First-principles data

CoSi2 (space group Fm-3m), free-standing 0.51 nm thick (111) film, 5 atomic layers, both faces Si-terminated and cut 1.53 Å above the next Si layer, 300 K, current along [1-21] / RPBE on rescaled r2SCAN geometries (remark: not checked against measurements) / ballistic Landauer conductance per width: 5.86 G₀/nm / ballistic conductance normalised to cross-sectional area: 0.876 ×10¹⁵ S/m² / ballistic conductance per area normalized to the bulk value: 1.10 / relative conductivity σ/σ_bulk (constant-τ approximation, same τ for both): 0.935
CoAl (space group Pm-3m), free-standing 0.2 nm thick (110) film, 1 monolayer, 300 K, transport along [1-10] / DFT (PBEsol) (remark: not checked against measurements) / G_ball/W (ΔEF = -0.2 eV): 4.60 G₀/nm / G_ball/W (ΔEF = -0.1 eV): 4.71 G₀/nm / G_ball/W (ΔEF = +0.1 eV): 4.26 G₀/nm / G_ball/W (ΔEF = +0.2 eV): 4.26 G₀/nm